Simulation summary

With PW6B95-D3(BJ)//ωB97X-D3(BJ), we obtain for the gas-phase abstraction Sc(MeCp)3 + CH3 → Sc(cyclo[C(CH2)CHCHCHCH])(MeCp)2 + CH4 (remark: the same calculation in ωB97M-V missed its lab check on activation energies) an enthalpy barrier at 298 K with respect to the free reactants on the doublet potential energy surface of 25.6 kJ/mol.